Calculated properties

compound	system	method	closest As-O distance [Å]
gaseous As(OH)(OiPr)2⁻	doublet, in loosely held pieces, anion of: hydroxydiisopropoxyarsine	ωB97X-D3(BJ)	1.682